| crystal | case | method | remark | log₁₀ Dq (cm² s⁻¹), q = +1, at 100 °C | log₁₀ Dq (cm² s⁻¹), q = +1, at 200 °C | log₁₀ Dq (cm² s⁻¹), q = +1, at 300 °C | log₁₀ Dq (cm² s⁻¹), q = +1, at 400 °C |
|---|---|---|---|---|---|---|---|
| H interstitial in amorphous InGaZnO₄ (cooling rate 3 K/ps) | 168-atom sample no. 4 | HISS + transition-state theory with r²SCAN prefactors | a learned potential made the glass; the activation energy is too high, to judge by measurements | -18.7 | -15.1 | -12.7 | -11.0 |